[r2SCAN meta-GGA] PdPtGeSi (No. 26), 1/1 superlattice: formation energy = -0.51 eV per atom
[DFT-LDA] Ti2PdPtGeSi (P-4m2), 2 + 2 superlattice: formation energy = -0.81 eV per atom
[r2SCAN+rVV10] ZrTiSiGe (Pm) (remark: doubtful: it includes the strain energy of another functional's geometry): formation energy = -0.82 eV per atom
[rev-vdW-DF2] WS2, freestanding sheet: formation energy = -0.90 eV per atom
[DFT-LDA] GeBi2Te4, freestanding sheet (remark: doubtful: it includes the strain energy of another functional's geometry): formation energy = -0.11 eV per atom
[PET-OMAD-S (machine-learned potential)] Sc2V2AlGaAs2 (No. 6), 1/1 superlattice: formation energy = -0.50 eV per atom
[PW91] CoNiAgCuSn4 (P2/m), 1 + 1 superlattice (remark: doubtful: it includes the strain energy of another functional's geometry): formation energy = -0.06 eV per atom
[DFT-LDA] ordered Mo3Si0.5Ge0.5 (No. 200), 1/1 superlattice: formation energy = -0.29 eV per atom